BaSr3SnS5 (P1) by a learned potential, harmonic, on a structure that the potential relaxed and DFT didn't => lowest optical phonon at Γ (negative if imaginary) by a learned potential 49 cm⁻¹, highest phonon at Γ without the LO shift by a learned potential 241 cm⁻¹, lowest phonon among the waves that double the cell (negative if imaginary) by a learned potential 39 cm⁻¹, most imaginary phonon (negative, or 0 if there is none) by a learned potential 0 cm⁻¹, top of the phonon spectrum by a learned potential 302 cm⁻¹, mean phonon frequency by a learned potential 152 cm⁻¹
Be5GeNi2 (R-3m, no. 166) by a learned potential, harmonic, on a structure that the potential relaxed and DFT didn't => lowest optical phonon at Γ (negative if imaginary) by a learned potential 143 cm⁻¹, highest phonon at Γ without the LO shift by a learned potential 583 cm⁻¹, lowest phonon among the waves that double the cell (negative if imaginary) by a learned potential 46 cm⁻¹, most imaginary phonon (negative, or 0 if there is none) by a learned potential 0 cm⁻¹, top of the phonon spectrum by a learned potential 599 cm⁻¹, mean phonon frequency by a learned potential 326 cm⁻¹